Simulation summary

1. MoAu₈ (I4/mmm): DFT-PBEsol electronic density of states near the Fermi level (within about 0.2 eV) 0.762 states/eV per atom, spin polarisation in the vicinity of the Fermi level 5.76 %, shear modulus (VRH average) 20.95 GPa, aggregate Young's modulus Y (VRH) 60.42 GPa, C11 198.6 GPa, C12 152.2 GPa
2. CrCo₂Ge Heusler alloy, -3% isotropic strain within the (110) plane: MS2 electronic density of states near the Fermi level (within about 0.2 eV) 0.367 states/eV per atom, ⟨vF⟩ 3.499 10⁵ m/s, spin polarisation in the vicinity of the Fermi level 99.92 %, largest atomic spin magnetic moment 1.994 μ_B, E(ε) − E(0) 33.37 meV per atom, mean in-plane stress σ∥ (positive = tensile) -16.25 GPa